Sm6NpO12 [R-3] | r²SCAN | mass density 7.74 g/cm^3 | signed distance to the hull of all other phases (positive above) -94 meV atom⁻¹
PbZrO4 [P2/c] | HSE06 | calculated VBM–CBM gap 3.3 eV
Ni2Si3(0001) surface [P6_3/mmc] | r²SCAN (remark: on (0001), O next to Si, H to Ni and Si) | r2SCAN H2O* dissociation barrier 0.32 eV | DFT-r2SCAN transition-state energy for bond cleavage in H2O -0.041 eV
YCu3Ni4O12(310) surface [Im-3] | r²SCAN | surface energy per unit area 1.6 J/m2
Cs2HfSe3(201) surface [Cmcm] | r2SCAN+rVV10 | surface energy per unit area 0.3 J/m2
ThAsTe(001) surface [P4/nmm] | r²SCAN | surface energy per unit area 0.3 J/m2
NaPd2H2 [I4/mmm] | r²SCAN | mass density 5.75 g/cm^3 | signed distance to the hull of all other phases (positive above) 53 meV atom⁻¹ | cohesion energy 2.99 eV atom⁻¹ | DOS at E_F 0.17 per eV per atom
Tb3InC(210) surface [Pm-3m] | r²SCAN | surface energy per unit area 1.5 J/m2
NbPd2Te3 [P2_1/m] | vdW-DF-cx | formation energy from the elements -0.4 eV atom⁻¹
PrPt3Cu2(10-11) surface [P6/mmm] | r²SCAN | surface energy per unit area 1.7 J/m2
Zn5Al2S8 [I-4m2] | HSE06 with spin-orbit coupling | offset of the lowest direct bandgap above the fundamental bandgap (HSE06 hybrid functional with spin–orbit interaction) 0.00 eV | HSE06 band gap reduction due to spin-orbit coupling 0.02 eV
CsK4CuAs2 [P6_3/mmc] | r2SCAN+rVV10 | formation energy from the elements -0.5 eV atom⁻¹